Compound; Space group; Theory; Real part of the relative permittivity at 633 nm; Imaginary permittivity ε″ at 633 nm
SnRh3B; I4/mcm; r2SCAN meta-GGA; 1.1; 23
In5Cu2Y; Immm; r2SCAN meta-GGA; -15; 36
Sc4GeSe2S; P2/m; r2SCAN meta-GGA; 5.1; 8.4
Hg3Yb; P63/mmc; r2SCAN meta-GGA; -9.5; 17
FeZnSr2O6; Fm-3m; r²SCAN+U; -0.52; 9.9
NbHfSe4; C2/m; r²SCAN+rVV10; 2.2; 7.9
Ni2CaSi3; Cmcm; r2SCAN meta-GGA; 0.56; 23
SmAu3Al7; R-3c; r2SCAN meta-GGA; 6.5; 32
Bi2Ga; P6/mmm; r²SCAN+rVV10; -22; 14
Pd14ZnBi; P4/mmm; r2SCAN meta-GGA; -13; 20
CuTa5; C2/m; r2SCAN meta-GGA; -8.3; 27
Sr2Pd4Sn3As; P-4m2; r2SCAN meta-GGA; -9.4; 9.2